ordered Si1.5Ge0.5C3 (space group Cm) | r2SCAN meta-GGA (remark: without LO-TO splitting) | highest-frequency Γ mode without LO–TO splitting: 967 cm^-1
TlGa3O4Cl4 (space group Fmm2) | evGW@r²SCAN | theoretical E_g: 4.72 eV